We ran r²SCAN on U4MoSi3 [I4/mcm] and found that its largest atomic moment is 1.81 μB, its magnetisation is 0.00 T, its size of the spin polarisation at Fermi level is 0.0 % and its lead of parallel spins over the best other order is -31 meV per magnetic atom.
When Co4Pt3Sn [P-4m2] is calculated with r²SCAN, the largest atomic moment is 2.13 μB, the magnetisation is 0.85 T, the size of the spin polarisation at Fermi level is 62 % and the lead of parallel spins over the best other order is 22 meV per magnetic atom.
We ran r²SCAN+rVV10 on CrO2H [Pa-3] and found that its largest atomic moment is 2.50 μB, its magnetisation is 1.19 T and its lead of parallel spins over the best other order is 4 meV per magnetic atom.
When Rb8LaFe [Cmcm] is calculated with r²SCAN, the largest atomic moment is 2.90 μB and the size of the spin polarisation at Fermi level is 2 %.
When MgCoRh2 [Fm-3m] is calculated with r²SCAN, the largest atomic moment is 2.44 μB, the magnetisation is 0.81 T, the size of the spin polarisation at Fermi level is 81 % and the lead of parallel spins over the best other order is 179 meV per magnetic atom.
When Li5Cu2O4(O2)2 [Pm] is calculated with PBE, the largest atomic moment is 0.29 μB, the magnetisation is 0.07 T, the size of the spin polarisation at Fermi level is 88 % and the lead of parallel spins over the best other order is 19 meV per magnetic atom.
We ran r²SCAN+U on Cs2FeSnF6 [Immm] and found that its largest atomic moment is 3.49 μB, its magnetisation is 0.00 T and its lead of parallel spins over the best other order is -2 meV per magnetic atom.
We ran r²SCAN+U on orthorhombic perovskite LaCrO3 and found that its largest atomic moment is 2.37 μB, its magnetisation is 0.00 T and its lead of parallel spins over the best other order is -63 meV per magnetic atom. As measured, it has an ordered moment of 2.5 μB (orthorhombic perovskite, for Cr, neutron diffraction).
We ran r²SCAN+rVV10 on VI2Br [C2/m] (remark: the magnetic order is undecided) and found that its largest atomic moment is 1.91 μB, its magnetisation is 0.18 T and its lead of parallel spins over the best other order is 0.0 meV per magnetic atom.
We ran r²SCAN+U on K2Ni3F9 [P-3m1] and found that its largest atomic moment is 1.60 μB, its magnetisation is 0.32 T, its size of the spin polarisation at Fermi level is 100 % and its lead of parallel spins over the best other order is 37 meV per magnetic atom.
When Y2ThMn4Ge4 [I4/mmm] is calculated with r²SCAN, the largest atomic moment is 3.65 μB, the magnetisation is 0.00 T, the size of the spin polarisation at Fermi level is 0.0 % and the lead of parallel spins over the best other order is -100.8 meV per magnetic atom.
We ran r²SCAN on Na4NiO4 [Cmcm] and found that its largest atomic moment is 2.03 μB, its magnetisation is 0.00 T and its lead of parallel spins over the best other order is -18 meV per magnetic atom.
When Rb3NiO2(O2)2 [P-1] is calculated with r²SCAN+U, the largest atomic moment is 0.77 μB, the magnetisation is 0.06 T and the lead of parallel spins over the best other order is -2 meV per magnetic atom.
When Ac2NiPdO6 [C2/m] is calculated with r²SCAN+U, the largest atomic moment is 1.61 μB, the magnetisation is 0.00 T and the lead of parallel spins over the best other order is -41 meV per magnetic atom.
We ran r²SCAN on LaMn2PdO6 [Immm] and found that its largest atomic moment is 2.89 μB, its magnetisation is 0.00 T, its size of the spin polarisation at Fermi level is 0.0 % and its lead of parallel spins over the best other order is -41 meV per magnetic atom.
When BaFe4S5 [C2/m] is calculated with r²SCAN, the largest atomic moment is 3.16 μB, the magnetisation is 0.00 T and the lead of parallel spins over the best other order is -168 meV per magnetic atom.